Task: estimate the rVV10 result for an ultrathin sheet of ScPS4 (P-1) (number of layers: 1).
Answer: VBM depth below vacuum 6.60 eV

Q: What does r2SCAN meta-GGA give for the (11-20) Ga4AlPSb4 surface (R3m) (slab thickness = 8.5 Å)?
A: The VBM depth below vacuum is 4.96 eV.

Q: What does DFT-LDA give for an ultrathin sheet of Hf2Zr2S7Se (Cm) (number of layers: 1)?
A: The VBM depth below vacuum is 6.36 eV.

Task: estimate the DFT-LDA result for an ultrathin sheet of Sn4TeS7 (P3m1) (number of layers: 1) (remark: doubtful).
Answer: VBM depth below vacuum 6.39 eV

Q: What does DFT (PBEsol) give for the (1 1 0) SrAsH surface (P21/m) (slab thickness = 9.5 Å)?
A: The VBM depth below vacuum is 3.61 eV.

Task: estimate the SG4 result for the (0 1 0) HgZnSe2 surface (Cm) (slab thickness = 6.2 Å).
Answer: VBM depth below vacuum 5.37 eV

Q: What does HISS give for the (11-20) ilmenite-type NiTiO3 surface (slab thickness = 10.0 Å) (remark: not the ground state)?
A: The VBM depth below vacuum is 8.24 eV.

Task: estimate the HSEsol result for the (1 0 0) CaMnF6 surface (C2/m) (slab thickness = 7.8 Å).
Answer: VBM depth below vacuum 10.79 eV

Q: What does MS-PBEl give for the (010) surface of YWN3 (C2/m) (7.1 Å film)?
A: The VBM depth below vacuum is 4.55 eV.

Q: What does HSE06 hybrid DFT give for the (11-20) surface of Cd4HgS4Se (R3m) (8.3 Å film)?
A: The VBM depth below vacuum is 6.39 eV.

Q: What does WC give for the (11-20) LiBaP surface (P63/mmc) (slab thickness = 6.7 Å)?
A: The VBM depth below vacuum is 3.04 eV.

Task: estimate the DFT-LDA result for the (001) surface of low-temperature orthorhombic NaCN (Pmmn) (19.4 Å film).
Answer: VBM depth below vacuum 7.28 eV

Task: estimate the HSE06 hybrid DFT result for the (11-20) TlSbTeO6 surface (P312) (slab thickness = 5.3 Å).
Answer: VBM depth below vacuum 7.56 eV

Task: estimate the HSE06+D3(BJ) result for an ultrathin sheet of SnZnSe2 (P63mc) (3L) (remark: doubtful).
Answer: VBM depth below vacuum 6.65 eV

Q: What does HSE06 hybrid DFT give for the (1 1 0) Al2PSb surface (I-42d) (slab thickness = 4.1 Å)?
A: The VBM depth below vacuum is 6.01 eV.

Q: What does DFT (PBEsol) give for the (1 1 0) K3NbO2S2 surface (Fmm2) (slab thickness = 13.7 Å)?
A: The VBM depth below vacuum is 5.29 eV.

Q: What does DFT (PBEsol) give for the (0 1 0) LuSeO3F surface (P21/m) (slab thickness = 3.4 Å)?
A: The VBM depth below vacuum is 6.52 eV.

Q: What does optB86b-vdW give for the (1 1 0) BaZrWN4 surface (P21/m) (slab thickness = 8.0 Å) (remark: doubtful: the cells may differ in a second way, such as a distortion that only some of them made, so their differences needn't come from the stated change)?
A: The VBM depth below vacuum is 3.89 eV.

Q: What does HISS give for a neutral S vacancy (site 2 of 2) in a sheet of Pt3TeS4Se (36-atom cell) (remark: doubtful)?
A: The VBM depth below vacuum is 5.68 eV.

Task: estimate the DFT (PBEsol) result for the (1 0 0) MgAc2O4 surface (I4/mmm) (slab thickness = 3.9 Å).
Answer: VBM depth below vacuum 4.16 eV

Task: estimate the WC result for the (11-20) Mg2PbS3 surface (P-3m1) (slab thickness = 9.5 Å).
Answer: VBM depth below vacuum 4.59 eV

Q: What does r2SCAN meta-GGA give for the (100) surface of Rb2NaLaF6 (I4/m) (9.5 Å film)?
A: The VBM depth below vacuum is 6.68 eV.

Q: What does HISS give for the (1 0 0) Si7C surface (I-42m) (slab thickness = 7.8 Å)?
A: The VBM depth below vacuum is 5.13 eV.

Q: What does PBEsol+D3(BJ) give for an ultrathin sheet of In3GaSe4 (remark: doubtful)?
A: The VBM depth below vacuum is 5.77 eV.